Calculated properties

With PET-MAD-S 1.6 (machine-learned potential), we obtain for P-site Se (SeP) (next to 1 B) in Al2BP2As (P3m1) (sublattice concentration 1/18) a ΔE_sub of -0.1 eV.
Calculations on CuNi2Au3Ag3In6 (R3) with GAM yield a calculated E_gap of 0.0 eV.
Calculations on the neutral Ru vacancy (VRu) in SrRuFeGe2 (I-4m2) (supercell of 25 atoms) with PBEsol yield a density of electronic states g(E) within roughly 0.4 eV on either side of the Fermi level of 0.755 states/eV per atom, a spin polarization ratio near the Fermi energy of -42.93 %, a net magnetic moment of the simulation cell (spin only) of 7.107 μ_B and a maximum spin magnetic moment on a single atom of 1.773 μ_B.
Calculations on the (10-10) FeCo8Ni3 surface (P-31m) (3.7 Å thick film) with PBEsol+DMFT yield a largest local d moment surviving at long times in the paramagnet of 2.180 μ_B and a largest instantaneous d-shell magnetic moment of 2.552 μ_B.